Computed values

compound; space group; functional; electrons per atom (filled shells, O 2p); band centre from the valence band top (filled shells, O 2p) [eV]
C18H12B2O4; P2_12_12; r²SCAN+rVV10; 4.6; -5.26